First-principles data

[LDA] rhombohedral AlFe2Mn [R-3m], neutral Va_{Fe} center, 32 atoms/cell (remark: doubtful: the moment doesn't fit the electron count, so bands are partly filled on this k-mesh): total magnetization of the cell = 0.923 μB, highest spin magnetic moment among all atomic sites = 1.874 μB
[r²SCAN] Ge2AsP, Si substituting for As (site 3 of 3) in a sheet, 11.1% Si: total magnetization of the cell = 1 μB, highest spin magnetic moment among all atomic sites = 0.231 μB
[r²SCAN] tetragonal Mo2PbCaO8 [I-4], Cl_{O} center (site 1 of 2), x_Cl = 3.12%: total magnetization of the cell = 1 μB, highest spin magnetic moment among all atomic sites = 0.400 μB
[GGA-PBE] GeSiO4 [Pc], B substituting for Si, 1 in 4: total magnetization of the cell = 1 μB, highest spin magnetic moment among all atomic sites = 0.195 μB
[GGA-PBE] monoclinic Sn2HfGeO8 [Pm], neutral Va_{Sn} center (site 1 of 2), 24 atoms/cell (remark: doubtful): total magnetization of the cell = 3.996 μB
[GGA-PBE] tetragonal SnO2 [P4_2/nmc], neutral F_{i} center, 24 atoms/cell: total magnetization of the cell = 1 μB, highest spin magnetic moment among all atomic sites = 0.138 μB
[revTPSS] Ge3Si3N8 [Imm2], B substituting for Si (4-fold site), 1 in 6 (remark: doubtful: the moment doesn't fit the electron count, so bands are partly filled on this k-mesh): total magnetization of the cell = 0.502 μB, highest spin magnetic moment among all atomic sites = 0.043 μB
[PW91] Li2CN2 [I4/mmm], S substituting for N, 1 in 18 (remark: doubtful: the moment doesn't fit the electron count, so bands are partly filled on this k-mesh): total magnetization of the cell = 0.827 μB, highest spin magnetic moment among all atomic sites = 0.219 μB
[r²SCAN] orthorhombic Mn3MgF8 [Immm], neutral Va_{F} center (site 3 of 3), 24 atoms/cell: total magnetization of the cell = 11 μB, highest spin magnetic moment among all atomic sites = 4.697 μB
[PBE+D3(BJ)] demicheleite-(Br) (BiSBr) [Pnma], Pb_{Bi} center, x_Pb = 12.5% (remark: doubtful): total magnetization of the cell = 0.112 μB, highest spin magnetic moment among all atomic sites = 0.021 μB
[vdW-DF-cx] ScBi2AlO6 [R3], neutral Al vacancy, 40-atom cell (remark: doubtful: the moment doesn't fit the electron count, so bands are partly filled on this k-mesh): total magnetization of the cell = 0.802 μB, highest spin magnetic moment among all atomic sites = 0.040 μB
[GGA-PBEsol] trigonal SnGe3 [P-3m1], In_{Ge} center (site 2 of 3), substituted fraction x = 1/24 (remark: doubtful): total magnetization of the cell = 0.207 μB, highest spin magnetic moment among all atomic sites = 0.012 μB
[GGA-PBEsol] monoclinic SnSi5N8 [Pm], O_{N} center (site 6 of 8), substituted fraction x = 1/16 (remark: doubtful: the moment doesn't fit the electron count, so bands are partly filled on this k-mesh): total magnetization of the cell = 0.833 μB, highest spin magnetic moment among all atomic sites = 0.157 μB
[GGA-PBE] orthorhombic Ag2S [Cmcm], N_{S} center, substituted fraction x = 1/8 (remark: doubtful): total magnetization of the cell = 0.424 μB, highest spin magnetic moment among all atomic sites = 0.102 μB
[GGA-PBE] tetragonal CaO [I4/mmm], neutral Li_{i} center, 32-atom supercell at +3% (001) epitaxial strain (remark: doubtful): total magnetization of the cell = 0.157 μB, highest spin magnetic moment among all atomic sites = 0.004 μB
[HSE03] rhombohedral CuK5Sb2 [R-3m], Pb_{Cu} center, doped with 14.3% lead, biaxially strained by +1.2% in the ordered crystal's own (0001) plane: total magnetization of the cell = 1 μB, highest spin magnetic moment among all atomic sites = 0.192 μB
[GGA-PBEsol] cubic CdRbF3, neutral Va_{Cd} center, 40 atoms/cell (remark: doubtful: the moment doesn't fit the electron count, so bands are partly filled on this k-mesh): total magnetization of the cell = 1.427 μB, highest spin magnetic moment among all atomic sites = 0.094 μB
[PBEsol+D3] alpha-quartz SiO2 [P3121], neutral Si vacancy, 27-atom cell: total magnetization of the cell = 4 μB, highest spin magnetic moment among all atomic sites = 0.614 μB
[PBE+D3(BJ)] Hf2ZrSe6 [P-3m1], neutral Se vacancy (site 1 of 3), 36-atom cell (remark: doubtful: the moment doesn't fit the electron count, so bands are partly filled on this k-mesh): total magnetization of the cell = 1.655 μB, highest spin magnetic moment among all atomic sites = 0.226 μB
[LDA] tetragonal Ca2H2ClBr [P4mm], Se_{Cl} center, substituted fraction x = 1/4 (remark: doubtful: the moment doesn't fit the electron count, so bands are partly filled on this k-mesh): total magnetization of the cell = 0.795 μB, highest spin magnetic moment among all atomic sites = 0.354 μB
[GGA-PBE] VInO4-V, neutral Va_{V} center, 24 atoms/cell: total magnetization of the cell = 5 μB, highest spin magnetic moment among all atomic sites = 0.731 μB
[GGA-PBEsol] YNbO4 [P2/c], N substituting for O (4-fold site), 1 in 16: total magnetization of the cell = 1 μB, highest spin magnetic moment among all atomic sites = 0.593 μB
[GGA-PBEsol] trigonal AlGa5P4As2 [P3m1], neutral Va_{P} center (site 3 of 4), 36 atoms/cell (remark: doubtful): total magnetization of the cell = 0.250 μB, highest spin magnetic moment among all atomic sites = 0.028 μB
[r²SCAN] thortveitite (Sc2Si2O7) [C2/m], Sn substituting for Sc, 1 in 10: total magnetization of the cell = 1 μB, highest spin magnetic moment among all atomic sites = 0.185 μB